DFT results

1. tetragonal AgCu2Al (No. 99), V_Al⁰, 32-site supercell, all Δμ = 0 relative to the elemental phases: r²SCAN (remark: doubtful) formation energy 1.25 eV
2. hexagonal Hf4ZnAlN2 (No. 187), V_Al⁰, supercell size: 32 atoms: r2SCAN+SOC density of states within about 0.4 eV of the Fermi level 0.403 states/eV per atom